First-principles data

Calculations on Nb on Hf's site in monoclinic HfO2 (P21/c) (net spin 0 μB at charge +1 and 1 μB at charge 0) with DD-r²SCAN (remark: such values missed their lab check) yield an emission linewidth at 0 K for electron capture by the +1 charge state of 0.59 eV.